Simulation summary

Formula; Symmetry; Functional; Result
SrCuSbS3; Pbam; r2SCAN meta-GGA; "dNN(Cu–S) 2.29 Å; dNN(Sb–S) 2.45 Å; dNN(Sr–S) 2.99 Å"
YbMn2As2; P-3m1; r2SCAN meta-GGA; "dNN(Mn–As) 2.52 Å; dNN(Yb–As) 2.97 Å"